DFT results

| Compound | System | Method | Remark | Core-level Ru 3d5/2 binding-energy shift (relative to the substrate's own line) [eV] |
|---|---|---|---|---|
| bare RuAl(110) | surface Ru atom (bonded to 6 Al and 4 Ru, and to S of the adsorbate; 0.2 Å above the adsorbate-free surface's top heavy atom; one of 2 alike) beside reacted SF4 (split into FS (on Ru), F (on Al) and 2 × F (on Al and Ru)), coverage 1.00 per nm² | RPBE ΔSCF on r2SCAN+rVV10 geometries | its lab check passed, but had no case like this; other products may be lower | 0.38 |